Computed values

According to r2SCAN on HSE06 geometries, a defect pair of In at the Ga position and a Ga vacancy (In_Ga–V_Ga) in wurtzite GaN in P63mc, no. 186 (charge -2, spin 1/2, about Cs symmetry, nucleus: Ga with 4 N at 1.90 to 1.97 Å, 1.9 Å from the atom with the most spin, mean of 2 alike) has a quadrupole coupling eQVzz/h of ⁶⁹Ga of 16.5 MHz and a net spin on the atom (in its Voronoi cell) of -0.006 electrons.
According to PBEsol on HSE06 geometries, a defect pair of C at the O position and Fe at the Ga position (C_O–Fe_Ga) in β-Ga2O3 (charge +3, spin 2, on the Ga site with 6 O at a mean 2.00 Å and the O site with 3 Ga at a mean 1.87 Å, about Cs symmetry, nucleus: Ga with 3 O at 1.82 to 1.91 Å, 2.64 Å from the atom with the most spin, mean of 2 alike) has a quadrupole coupling eQVzz/h of ⁶⁹Ga of -25.2 MHz and a net spin on the atom (in its Voronoi cell) of 0.024 electrons.